Simulation summary

| compound | symmetry | system | theory | remark | result |
|---|---|---|---|---|---|
| L12 TaRh3 | - | In on the Ta site, 1-in-8 replacement | r2SCAN+SOC | - | electronic DOS in a window of about ±0.4 eV centered on the Fermi energy 0.628 states/eV per atom |
| tetragonal BaPd2SnSb | P4/nmm, no. 129 | neutral Ba vacancy, 30-atom simulation cell | r²SCAN | - | electronic DOS in a window of about ±0.4 eV centered on the Fermi energy 0.525 states/eV per atom |
| K2Mo3As3 | P-6m2 | neutral Mo interstitial, 32-atom cell | HSE | - | electronic DOS in a window of about ±0.4 eV centered on the Fermi energy 0.278 states/eV per atom |
| orthorhombic MgSc6Ir5 | Immm, no. 71 | - | r²SCAN | - | electronic DOS in a window of about ±0.4 eV centered on the Fermi energy 0.337 states/eV per atom |
| LaCu7O12 | Im-3 | neutral La-on-Cu antisite (4-fold site), 40-atom cell | r2SCAN+D3(BJ) | - | electronic DOS in a window of about ±0.4 eV centered on the Fermi energy 0.360 states/eV per atom |
| 4H(b)-tantalum diselenide | - | Sc on the Ta site (site 1 of 2), 1-in-16 replacement | rVV10 | doubtful: the cells may differ in a second way, such as a distortion that only some of them made, so their differences needn't come from the stated change | electronic DOS in a window of about ±0.4 eV centered on the Fermi energy 0.556 states/eV per atom |
| monoclinic Ca3Pt7Al2 | C2/m, no. 12 | neutral Pt-on-Ca antisite (20-fold site), 36-atom simulation cell | r²SCAN | - | electronic DOS in a window of about ±0.4 eV centered on the Fermi energy 0.388 states/eV per atom |
| cubic LaScAl2 | Fm-3m, no. 225 | Mn on the Sc site, 1-in-8 replacement | GGA-PBEsol | - | electronic DOS in a window of about ±0.4 eV centered on the Fermi energy 0.546 states/eV per atom; spin polarisation of the electronic states near the Fermi level 0.88 %; net spin magnetisation per cell 4.293 Bohr magnetons; maximum atom-resolved spin moment 3.950 Bohr magnetons |
| monoclinic Co3NiP4 | Pm, no. 6 | - | DFT-LDA | - | electronic DOS in a window of about ±0.4 eV centered on the Fermi energy 0.561 states/eV per atom |
| tetragonal Cu6NbWTe8 | P-4m2, no. 115 | - | HSE | - | electronic DOS in a window of about ±0.4 eV centered on the Fermi energy 0.430 states/eV per atom |
| In4N2PAs | P3m1 | neutral In vacancy (next to 4 N), 32-atom cell | DFT-LDA | - | electronic DOS in a window of about ±0.4 eV centered on the Fermi energy 0.297 states/eV per atom |
| LiO8 | P-1 | - | SOGGA | - | electronic DOS in a window of about ±0.4 eV centered on the Fermi energy 0.303 states/eV per atom |
| trigonal TaSi2 (tantalum disilicide) | P3_212, no. 153 | Sb on the Ta site, 1-in-9 replacement | vdW-DF3-opt2 | - | electronic DOS in a window of about ±0.4 eV centered on the Fermi energy 0.312 states/eV per atom |
| tetragonal La4Si2Sb | I-42d, no. 122 | Ni on the Si site, 1-in-8 replacement | HSE | - | electronic DOS in a window of about ±0.4 eV centered on the Fermi energy 0.554 states/eV per atom |
| tetragonal CaMgCu | P4/nmm, no. 129 | neutral C in an interstitial position, 48-atom simulation cell | optB86b-vdW | - | electronic DOS in a window of about ±0.4 eV centered on the Fermi energy 0.586 states/eV per atom |
| trigonal Ti2Mo2S5Se3 | P3m1, no. 156 | neutral Se vacancy (site 1 of 3), 36-atom simulation cell | HSE06+D3(BJ) | - | electronic DOS in a window of about ±0.4 eV centered on the Fermi energy 0.133 states/eV per atom |
| orthorhombic Ru2CoPtAl4 | Cmmm, no. 65 | neutral Ru vacancy, 32-atom simulation cell | GGA-PBEsol | - | electronic DOS in a window of about ±0.4 eV centered on the Fermi energy 0.434 states/eV per atom; spin polarisation of the electronic states near the Fermi level 1.81 %; net spin magnetisation per cell 0.830 Bohr magnetons; maximum atom-resolved spin moment 0.331 Bohr magnetons |
| Fe3Ga | Pm-3n | Cd substituting for Ga, 1 in 8 | BEEF-vdW | - | electronic DOS in a window of about ±0.4 eV centered on the Fermi energy 0.679 states/eV per atom; spin polarisation of the electronic states near the Fermi level -22.86 %; net spin magnetisation per cell 52.46 Bohr magnetons; maximum atom-resolved spin moment 2.284 Bohr magnetons |
| cubic CuMnFe4O8 | F-43m, no. 216 | - | GGA-PBEsol | - | electronic DOS in a window of about ±0.4 eV centered on the Fermi energy 0.794 states/eV per atom; spin polarisation of the electronic states near the Fermi level -73.07 %; maximum atom-resolved spin moment 3.573 Bohr magnetons |
| Y2IrRh | P4/mmm | neutral Y-on-Ir antisite, 32-atom cell | DFT-LDA | - | electronic DOS in a window of about ±0.4 eV centered on the Fermi energy 0.524 states/eV per atom |
| AuAg5In2 | Pbam | Li substituting for Ag (site 3 of 3), 1 in 20 | GGA-PBEsol | - | electronic DOS in a window of about ±0.4 eV centered on the Fermi energy 0.286 states/eV per atom |
| tetragonal Ba2Pt4GeSb3 | P-4m2, no. 115 | - | GGA-PBEsol | - | electronic DOS in a window of about ±0.4 eV centered on the Fermi energy 0.504 states/eV per atom |
| tetragonal LaY4Ag | P4/mmm, no. 123 | Cd on the Ag site, 1-in-4 replacement | mBEEF | - | electronic DOS in a window of about ±0.4 eV centered on the Fermi energy 1.431 states/eV per atom |
| Co2PtNi2Al3 | Cmmm | neutral Al vacancy (14-fold site), 32-atom cell | HSE | - | electronic DOS in a window of about ±0.4 eV centered on the Fermi energy 0.419 states/eV per atom |
| Ca3NiGa3 | P-1 | Pd substituting for Ni, 1 in 4 | BLYP | - | electronic DOS in a window of about ±0.4 eV centered on the Fermi energy 0.663 states/eV per atom |
| cubic ScHfIrCo | F-43m, no. 216 | neutral Co-on-Sc antisite, 32-atom simulation cell | GGA-PBEsol | - | electronic DOS in a window of about ±0.4 eV centered on the Fermi energy 0.661 states/eV per atom; spin polarisation of the electronic states near the Fermi level -8.91 %; net spin magnetisation per cell 8.661 Bohr magnetons; maximum atom-resolved spin moment 1.728 Bohr magnetons |
| KLi6IrO6 | R-3m | - | r²SCAN | - | electronic DOS in a window of about ±0.4 eV centered on the Fermi energy 0.237 states/eV per atom; spin polarisation of the electronic states near the Fermi level -96.58 %; maximum atom-resolved spin moment 1.030 Bohr magnetons |
| orthorhombic CaMg2Rh | Pnma, no. 62 | neutral Rh vacancy, 32-atom simulation cell | r2SCAN+SOC | - | electronic DOS in a window of about ±0.4 eV centered on the Fermi energy 0.491 states/eV per atom |
| tetragonal Y2Co4GaGe3 | P-4m2, no. 115 | In on the Ga site, 1-in-4 replacement | optB88-vdW | - | electronic DOS in a window of about ±0.4 eV centered on the Fermi energy 0.777 states/eV per atom |
| cubic Y6In2O | Fm-3m, no. 225 | neutral In vacancy, 36-atom simulation cell | HSE | - | electronic DOS in a window of about ±0.4 eV centered on the Fermi energy 0.783 states/eV per atom |
| triclinic Nb7B6S | P-1, no. 2 | long dopant–dopant distance | GGA-PBEsol | - | electronic DOS in a window of about ±0.4 eV centered on the Fermi energy 0.376 states/eV per atom |
| hexagonal Mg6YAg4 | P-6m2, no. 187 | neutral Ag vacancy (9-fold site), 33-atom simulation cell | GGA-PBEsol | - | electronic DOS in a window of about ±0.4 eV centered on the Fermi energy 0.436 states/eV per atom |